Crystal  Space group  Case  Functional  Remark  Calculated width of the largest electronic gap close to E_F [eV]  Calculated ε(lowest unoccupied) − ε(highest occupied) [eV]
lithium nitridovanadate (Li7VN4)  P42/nmc  neutral Va_Li defect (next to 4 Li, 4 N and 2 V), calculated in a cell of 48 atoms  r2SCAN  doubtful: a missing or small moment may come from starting with too little spin, or none  2.723  0.000
hafnium tin oxide HfSnO4  I-4m2  Nb_Hf defect, 1/5 substitution  HSE06  -  4.561  0.000